First-principles data

Ru(PF2)2(PF3)* → Ru(PF2)(PF3)* + PF2* on Ru(0001)
functional: harmonic transition-state theory on r2SCAN+rVV10//rev-vdW-DF2
remark: the same calculation in rev-vdW-DF2 missed its lab check on barriers; a ligand is bound by another atom than usual
lg(k_fwd/s⁻¹) at 200 °C: 2.8
lg(k_fwd/s⁻¹) at 300 °C: 4.6
lg(k_fwd/s⁻¹) at 400 °C: 5.9

gaseous InBr3(C2H4), name: tribromo(ethylene)indium
functional: ωB97M-V//ωB97X-D3(BJ)
contribution of bromine 4p atomic orbitals to the molecular orbital that loses an electron on vertical ionization: 99 %
RMS radius of the orbital vacated by vertical ionization: 1.9 Å

amorphous InGaZnO4, In atom (bonded to 6 O; 2.52 Å from the defect) at an O vacancy holding two H (charge +2; as one H on metal and a hydroxyl; the missing O was bonded to 3 In and 1 Zn; nearest metals Zn at 1.7 Å, In at 2.2 Å, In at 2.3 Å, In at 2.5 Å and Zn at 3.0 Å)
functional: r²SCAN
remark: such values missed their lab check, which had only other elements; a learned potential made the glass
QCC C_Q for In-115: -216 MHz
electric field gradient asymmetry parameter: 0.57

bare copper(111), bis(ethylcyclopentadienyl)ruthenium adsorbed on a full inhibitor layer of methanethiol (bound by MeSH → CH3S* + ½ H2; 6.1 per nm²), 1.48 nm² periodic slab model
functional: transition-state theory on rev-vdW-DF2//r2SCAN+rVV10
remark: not checked against measurements; with estimated vibrations
activation energy of non-dissociative desorption at 250 °C (Arrhenius): 0.59 eV
log10[k_des,mol (s⁻¹)] at 150 °C: 11.2
log10[k_des,mol (s⁻¹)] at 250 °C: 12.6

CaF2 (Fm-3m), S on F's site
functional: HSE
remark: not checked against measurements
zero-phonon transition energy for hole capture by the q = -1 defect: 4.78 eV
reorganization energy for hole capture by the q = -1 defect: 1.46 eV
average phonon energy for hole capture in charge state -1: 47 meV
Huang–Rhys factor (lower bound) for hole capture in the -1 charge state: 31.3
classical energy barrier for hole capture by multiphonon emission at charge -1: 1.89 eV
luminescence peak if a centre of charge -1 captures a hole radiatively: 3.32 eV

ordinary-density a-SiO2 constructed with a bond-switching algorithm, one Kr atom
functional: rev-vdW-DF2 on r2SCAN+rVV10 geometries
remark: the same calculation in r2SCAN+rVV10 missed its lab check on average over such films; the glass is a bond-switching model
activation energy for permeation, from the gas phase to the top of the easiest path through the glass (median of 5 cells): 1.57 eV
median diffusion barrier over 5 cells (highest point on the lowest-barrier path through the glass, relative to the lowest-energy site): 1.72 eV

the gas-phase dissociative electron attachment e⁻ + Ti(MeCp)Br3 → TiBr3 + MeCp⁻
functional: r2SCAN-D4//ωB97X-D3(BJ)
remark: not checked against measurements
0 K thermochemical threshold energy: 1.72 eV

amorphous Ga2O3, Ga atom (bonded to 4 O; to 5 O without the defect; 3.67 Å from the defect) at an O vacancy holding one H (charge +1; as H on metal; the missing O was bonded to 3 Ga; nearest metals Ga at 1.7 Å, Ga at 1.9 Å, Ga at 2.1 Å, Ga at 3.3 Å and Ga at 3.4 Å)
functional: LAK on r2SCAN geometries
remark: such values missed their lab check; a learned potential made the glass
nuclear quadrupole coupling constant C_Q of ⁷¹Ga: 17.6 MHz

amorphous In2O3, O atom (bonded to 4 In; 3.05 Å from the defect) at an O vacancy holding two H (charge +2; as one H on metal and a hydroxyl; the missing O was bonded to 4 In; nearest metals In at 2.0 Å, In at 2.1 Å, In at 2.7 Å, In at 2.8 Å and In at 3.8 Å)
functional: r²SCAN
remark: not checked against measurements; a learned potential made the glass; without the cell's charged background, about 0.2 eV higher per unit of positive charge; with the core hole its sign may differ
O 1s binding energy shift without final-state effects, relative to the O average in the defect-free film: 0.39 eV
initial-state O 1s core-level shift (CLS) from the same atom's binding energy in the pristine structure: 0.14 eV

SiH2(NHtBu)2 adsorbed on Si(100)-(2×1), with one Cl on each dimer atom, molecular adsorption, coverage 0.42 nm⁻²
functional: RPBE-D3//r2SCAN+rVV10
remark: not checked against measurements
ΔE_ads (negative means binding): -0.45 eV

reaction Ir(MeCp)(cod)* + O* → Ir(cyclo[CCH2CH2CHCHCH2CH2CH])(MeCp)* + OH* on Ir(111), cod: 1,5-cyclooctadiene
functional: harmonic transition-state theory on optB88-vdW//rev-vdW-DF2
remark: the same calculation in rev-vdW-DF2 missed its lab check on barriers; a lower path, on which other bonds change too, may exist
log10 of the forward rate constant in s⁻¹ at 200 °C, per site at unit coverages: 2.7
log10 of the forward rate constant in s⁻¹ at 300 °C, per site at unit coverages: 4.5
log10 of the forward rate constant in s⁻¹ at 400 °C, per site at unit coverages: 5.8
log₁₀(k_−1/s⁻¹), reverse step, per site with θ = 1 for each reacting adsorbate, T = 300 °C: -13.2

non-crystalline Si3N4 with areal densities of 4.3 fluorine atoms/nm² and 4.3 NH groups/nm², etch step (*N)2SiF2 + COF2(g) → (*N)SiF3 + *N(COF) (COF2 breaking the Si-N back bond; once the site has reacted with 1 HF), at the Si atom initially bonded to two F (1.58, 1.58 Å) and two N (1.72, 1.74 Å), 1.72 Å bond cleaved, 1.16 nm² surface cell
functional: rev-vdW-DF2//r2SCAN+rVV10
remark: r2SCAN+rVV10 missed its lab check on barriers; its edge-sharing tetrahedra may be unusually reactive; one patch of a glass that a learned potential made; one site of one small amorphous model; the surface is metastable, as it has a lower form
activation barrier relative to the adsorbed reactants: 0.85 eV
E(TS) − E(separated reactants): 0.47 eV
reverse barrier: 1.59 eV
overall energy barrier (largest rise from any state to a later one): 0.85 eV

gaseous SbH2Et, name: ethyldihydridoantimony
functional: ωB97M-V//ωB97X-D3(BJ)
remark: the ion is at best metastable
Sb 5p character of the added electron's orbital in the geometry-optimised anion: 48 %
H 1s character of the added electron's orbital in the geometry-optimised anion: 19 %
C 2p character of the added electron's orbital in the geometry-optimised anion: 14 %
C 2s character of the added electron's orbital in the geometry-optimised anion: 5 %
weight of the relaxed anion's excess-electron orbital outside the span of the occupied free-atom shells: 10 %
RMS radius of the excess-electron orbital in the relaxed anion: 2.5 Å

Al (Fm-3m), cleavage through a sheet of interstitial H in the (111) plane, 7.26 H per nm² or 1 per 2 primitive cells of the plane, neutral cell, cut between atomic planes 2.30 Å apart
functional: r²SCAN
unrelaxed separation energy at an opening displacement of 2.2 Å: 1.080 J/m^2
unrelaxed cleavage energy at full separation: 1.246 J/m^2

rutile GeO2 (P42/mnm), interstitial Ru
functional: DD-RSH-CAM
remark: a lower state may be missing; this method missed its lab check on levels
luminescence band width at room temperature for capture of an electron by the defect with charge +3: 0.68 eV

interstitial carbon impurity at the Σ17 asymmetric grain boundary (1 -5 5)/(-7 -1 1) in body-centred cubic molybdenum, misorientation angle 61.9°, site no. 7 of 64 in order of increasing energy from a machine-learning potential, 0.71 solutes per nm²
functional: r²SCAN
minimum C–Mo separation: 2.16 Å
Bader charge on the carbon solute: -1.45 e
Voronoi polyhedron volume of the C impurity: 10.6 Å3

zinc-blende Si0.5Ge0.5 (No. 216), (C(Si)–H(i)) defect complex, an ordered alloy, charge 0, spin 1/2, about C3v symmetry, nucleus: Ge with 4 Si at 2.40 to 2.41 Å, 3.92 Å from the atom with the most spin, mean of 6 alike
functional: r2SCAN on HSE06 geometries
local spin population from Voronoi analysis: 0.005 electrons

amorphous HfO2 with 6.7 OH per nm², reaction [C6H6N]* + HfI4 → I* + [C6H6N]HfI3 at a full inhibitor layer of aniline (bound by aniline + OH* → C6H6N* + H2O; 4.2 per nm²), less one molecule per cell,, 1.19 nm² cell
functional: ωB97M-V//r2SCAN+rVV10
remark: not checked against measurements; one patch of a glass that a learned potential made
reaction energy to the fully separated products, referenced to the separated reactants: 0.02 eV

tetragonal (P42/nmc) Hf0.5Zr0.5O2 with Sb on 18.8% of the cation sites and compensating vacancies on 4.69% of the O sites, stress-free, one quasi-random Hf13Zr13Sb6O61 cell
functional: r2SCAN+rVV10
remark: the tetragonal cell is distorted, and is tetragonal only on average; the cell is held, and may deform if free
ω_eff of the polar phonons: 216 1/cm

gaseous Fe(C2H4)(CO)4, name: tetracarbonyl(ethylene)iron
functional: ωB97X-D3(BJ)
Hirshfeld charge of the iron atom: -0.04 e
Hirshfeld charge of the ethene ligand: -0.04 e
least positive net Hirshfeld charge on one coordinated CO: -0.01 e
most positive stockholder (Hirshfeld) charge on a single carbon monoxide ligand: 0.06 e

the reaction Hf(N(CH3)2)2N* → Hf(N(CH3)2)2* + N* on Hf/N-terminated HfN(100)
functional: harmonic transition-state theory on optB88-vdW//rev-vdW-DF2
remark: the same calculation in rev-vdW-DF2 missed its lab check on barriers; the program warned about an electronic state
lg(k_fwd/s⁻¹) at 200 °C: -19.0
lg(k_fwd/s⁻¹) at 300 °C: -13.3
lg(k_fwd/s⁻¹) at 400 °C: -9.3
log₁₀(k_−1/s⁻¹), reverse step, per site with θ = 1 for each reacting adsorbate, T = 300 °C: 7.9

strained Si0.75Ge0.25(001)-(2×1):H, lattice-matched in plane to Si (−1.0%), with the reaction site excluded from the H coverage, reaction SiHCl3(g) → SiHCl2* + Cl* (dissociative adsorption; SiHCl2 goes to the Ge atom and Cl to the Si atom) at the two atoms of one dimer (bare Si and bare Ge), 2.36 nm² simulation cell
functional: transition-state theory on rev-vdW-DF2//r2SCAN+rVV10
remark: r2SCAN+rVV10 missed its lab check on barriers; one random arrangement of the alloy
common logarithm of the barrier-crossing frequency per free site, in s⁻¹, from the gas at 1 Torr and 400 °C: 1.0
common logarithm of the barrier-crossing frequency per free site, in s⁻¹, from the gas at 1 Torr and 600 °C: 1.1
common logarithm of the barrier-crossing frequency per free site, in s⁻¹, from the gas at 1 Torr and 800 °C: 1.2
common logarithm of the barrier-crossing frequency per free site, in s⁻¹, from the gas at 1 Torr and 1000 °C: 1.3
log10 of the rate constant in s⁻¹ from the adsorbed state at 400 °C: 9.5
log10 of the rate constant in s⁻¹ from the adsorbed state at 600 °C: 10.0

hydrogenated amorphous silicon carbonitride (SiCN:H) with 39% H (modelled as Si36N22C28H54), reaction Si-N + HBr → Si-Br + H-N of one molecule with one Si-N bond, at one 1.77 Å bond picked for a low transition state, with the attacked Si bonded to 1 H, 1 N and 2 C, and the leaving N to 1 H and 2 Si at angles of 114° and 121° to the bond
functional: r2SCAN+rVV10
remark: this method missed its lab check on reaction energies; the glass is a bond-switching model
Gibbs free energy of reaction at 25 °C with each gas at 1 bar: -1.04 eV
Gibbs free energy of reaction at 400 °C with each gas at 1 bar: -0.48 eV
Gibbs free energy of reaction at 900 °C with each gas at 1 bar: 0.24 eV

gas-phase reaction Ru(chd)(CO)2 + Si(OH)(OSiH3)3 → RuH(OSi(OSiH3)3)(chd)(CO)2, second reactant: a molecular model of a lone silanol; surface modeled: silica; chd: 1,3-cyclohexadiene
functional: PBE0-D3(BJ)//ωB97X-D3(BJ)
remark: not checked against measurements; the path may end in a higher isomer of the product
reaction enthalpy ΔHr (298 K): -29.9 kJ mol⁻¹